DFT results

1. B2LuNi3 (space group P6/mmm): DFT (r2SCAN) calculated bandgap energy 0.00 eV
2. BGaGe11Mn11O36 (space group P1): hybrid DFT (HSE06) calculated bandgap energy 2.59 eV
3. Cs2K2Mg3F10 (space group I4/mmm): r2SCAN+rVV10 calculated bandgap energy 7.23 eV
4. IPZn2 (space group I-42d): DFT (r2SCAN) calculated bandgap energy 2.39 eV
5. ordered K1.5Na0.5Ge2O3 (space group R3): DFT (r2SCAN) calculated bandgap energy 1.94 eV
6. BeSiAs2 (space group P-4m2): hybrid DFT (HSE06) calculated bandgap energy 1.32 eV
7. Br3La3N (space group I4_132): r2SCAN+rVV10 calculated bandgap energy 0.00 eV
8. AlRe3Ta7Ti4W (space group Fm-3m): DFT (PBEsol) calculated bandgap energy 0.00 eV
9. B7Mo2Ni21 (space group Fm-3m): DFT (r2SCAN) calculated bandgap energy 0.00 eV
10. ThAsI (space group Pnma): r2SCAN+rVV10 calculated bandgap energy 1.15 eV
11. Pb26S27Si (space group R3m): r2SCAN+rVV10 calculated bandgap energy 0.47 eV
12. Ca3FeAlSi3O12 (space group Ia-3): r2SCAN+U calculated bandgap energy 3.02 eV